AuS2Cl in No. 20
functional: TASK
hole mass (harmonic mean over directions): 1.471 m_e